Computed values

rhombohedral GaHK (R-3m) / DFT-PBEsol / calculated E_gap: 0.0 eV